First-principles data

N4 V3 W1 in Cmm2 was studied in PBEsol, where its Debye temperature from elastic constants equals 874.1 K.
Within HSE06, Cd1 Mg3 S1 Te3 in R3m is found to have a Debye temperature from elastic constants of 206.0 K.
Be1 Br3 Cs1 in C2/m was studied in PBEsol, where its Debye temperature from elastic constants equals 110.8 K.
Within PBEsol, Mo1 Rh1 in P-6m2 is found to have a Debye temperature from elastic constants of 449.2 K.
TaRhIr2 in P4/mmm was studied in PBEsol, where its Debye temperature from elastic constants equals 446.1 K.
Al3 V2 Zn3 in C222 was studied in HSE06 (remark: doubtful), where its Debye temperature from elastic constants equals 484.8 K.
Al2 Ni1 Rh1 in Pmma was studied in SevenNet-l3i5 (machine-learned potential), where its Debye temperature from elastic constants equals 348.8 K.
As2 O2 Sr2 Te3 in C2/m was studied in HSE06, where its Debye temperature from elastic constants equals 198.8 K.